Computed values

When Si3Ge5 [P-43m] is calculated with WC (remark: doubtful: it includes the strain energy of another functional's geometry), the mixing energy relative to Si and Ge in the Fd-3m structure is 15.51 meV atom⁻¹. When ordered Si0.875Ge0.125 [P-43m] is calculated with GGA-PBE (remark: doubtful: it includes the strain energy of another functional's geometry), the mixing energy relative to Si and Ge in the Fd-3m structure is 7.042 meV atom⁻¹. When zinc-blende Si0.5Ge0.5 is calculated with GGA-PBE, the mixing energy relative to Si and Ge in the Fd-3m structure is 26.30 meV atom⁻¹.